Computed values

crystal, space group, functional, volume [Å³/atom]
hexagonal ZrZn3, P63/mmc, r2SCAN+SOC, 16